With DFT-HSE06, we obtain for the (V_{Si} + As_{Si}) complex in 4H-silicon carbide (4H polytype, charge -2, spin 1/2, on the quasi-cubic site of Si and the quasi-cubic site of Si, about C1 symmetry, nucleus: C with 3 Si at 1.78 Å, 3.38 Å from the atom with the most spin) an isotropic ¹³C hyperfine coupling a of 19.7 MHz, an axial ¹³C hyperfine coupling b (A∥ = a + 2b) of 9.21 MHz, a net spin on the atom (in its Voronoi cell) of 0.095 electrons, a net s spin on the atom (in its PAW sphere) of 0.004 electrons and a net p spin on the atom (in its PAW sphere) of 0.051 electrons.